DFT results

formula & space group & system & method & remark & result \\
\hline
CaNi3Al2 & P6/mmm & - & MACE-MPA-0 (machine-learned potential) & - & atomic volume 15.3 A^3/atom \\
PbTi$_{2}$Sr$_{3}$O$_{9}$ & P$\bar{3}$m1 & - & DFT-r2SCAN & without LO-TO splitting & highest optical phonon frequency at Γ 811 cm^-1 \\
TiTaCr4 & F-43m & +2% biaxial strain in the (110) plane, other dimensions held & DFT-HSE06 & - & mean density of states in a window of roughly ±0.2 eV centred on E$_{F}$ 0.409 states/eV per atom; strain energy per atom 17.71 meV atom⁻¹; average in-plane stress (tensile positive) 10.26 GPa \\
IrLaAsO & P4/nmm & - & DFT-PBEsol & without LO-TO splitting & highest optical phonon frequency at Γ 421 cm^-1 \\
Hf4CoAg & P4/mmm & - & DFT-r2SCAN & - & atomic volume 19.1 A^3/atom \\
ZrSc$_{2}$S$_{4}$ & Cmmm & - & MACE-MPA-0 (machine-learned potential) & without LO-TO splitting & highest optical phonon frequency at Γ 320 cm^-1 \\
ordered Sn$_{0.4}$Si$_{0.1}$Ge$_{0.5}$ & Imm2 & -2% biaxial strain in the (010) plane & DFT-r2SCAN & - & mean density of states in a window of roughly ±0.2 eV centred on E$_{F}$ 0.060 states/eV per atom; strain energy per atom 8.297 meV atom⁻¹; average in-plane stress (tensile positive) -2.442 GPa \\
CuKS & Cmcm & - & DFT (LDA) & - & CBM effective mass 0.47 m_e \\